When a (111)-oriented Sr2CrTaO6 surface (Fm-3m, no. 225) (top layer half a plane of Cr, then SrO3, from the bulk band edges) is calculated with r2SCAN+U, the ionization potential (IP) is 4.01 eV.